With r2SCAN molecular dynamics, we obtain for the recoil ejection of HfF from the surface of reconstructed m-HfO₂(001) (initially bare) with 8.5 per nm² of O→2 F substitutions (kick along the outward surface normal applied to HfF as a unit, 1 Hf-O and 5 Hf-F surface bonds, Hf 1.57 Å beneath the topmost atom, 1.06 nm² supercell, T = 0 K) (remark: not checked against measurements) an outward kinetic energy left to the HfF4 once it has escaped (estimated after a recoil of 6.698 eV) of 0.45 eV, an outward kinetic energy left to the HfF4 once it has escaped (estimated after a recoil of 7.066 eV) of 0.76 eV, an outward kinetic energy left to the HfF4 once it has escaped (estimated after a recoil of 10.92 eV) of 4.16 eV, an outward kinetic energy left to the HfF4 once it has escaped (estimated after a recoil of 18.2 eV) of 11.29 eV and an outward kinetic energy left to the HfF4 once it has escaped (estimated after a recoil of 30.34 eV) of 20.65 eV.